formula & space group & method & bulk elastic modulus [GPa] \\
\hline
Ta2WRu3 & Amm2 & PET-MAD-S 1.6 (machine-learned potential) & 246 \\
ordered CdS0.25Se0.5Te0.25 & Amm2 & GGA-PBEsol & 50 \\
beta-CsSiH3 & - & GGA-PBEsol & 11 \\
RhPtAl2 & P4/mmm & HSE06 hybrid DFT & 212 \\
Ca2MgS3 & P-3m1 & GGA-PBEsol & 66 \\
MgBeCu2F8 & P-1 & SevenNet-l3i5 (machine-learned potential) & 80 \\
ordered Ti2Ga0.5In0.5 & P-6m2 & GGA-PBEsol & 122 \\
ScCuOTe & P4/nmm & r2SCAN meta-GGA & 89 \\